Mg2SnCdSe4 [C2/m], -0.75% biaxial strain in the (010) plane | B3LYP | computed electronic band gap: 1.24 eV